Calculated properties

| compound | symmetry | case | functional | remark | result |
|---|---|---|---|---|---|
| cubic tantalum | Im-3m | isolated [111] nanowire with a diameter of 0.75 nm, made, 7 atoms in one repeat length | r2SCAN meta-GGA | this method missed its lab check on elements' work functions; magnetic here, unlike the bulk, perhaps spuriously | work function 3.78 eV |
| SiMe3(NMe2) adsorbed on Ru(0001), with a full layer of H in fcc hollows | - | coverage 0.99 per nm², intact | r²SCAN+rVV10 | - | shortest nonbonded distance from adsorbate H to surface Ru 2.95 Å; largest change in Si-N bond length on adsorption 0.022 Å |